First-principles data

crystal  symmetry  system  functional  remark  ΔHf [eV atom⁻¹]
VPtSe2Te2  P3m1, trigonal  -  TM  doubtful: it includes the strain energy of another functional's geometry  -0.4
Fe3Ni  Cmmm  -  MS0  -  0.0
Ba2SrPbTe4  P2/m, monoclinic  -  DFT-PBEsol  -  -1.4
Pt2B  Pnnm, orthorhombic  -  DFT-HSE06  doubtful: it includes the strain energy of another functional's geometry  -0.4
Pb2Bi2S5  P3m1, trigonal  P3m1-type order, 36% pairs of dissimilar atoms  DFT-HSE06  doubtful: it includes the strain energy of another functional's geometry  -0.4
Ta7Cr  Pmmm, orthorhombic  -  MACE-MPA-0 (machine-learned potential)  -  0.0
V12GeAs3  Fm-3, cubic  -  DFT-PBEsol  -  -0.5
HfVSi  P4/nmm, tetragonal  -  DFT (LDA)  doubtful: it includes the strain energy of another functional's geometry  -0.8